{"compound": "hexagonal Nb4CdAlC2", "space_group": "P-6m2, no. 187", "method": "PBE", "energy of formation [eV per atom]": -0.48}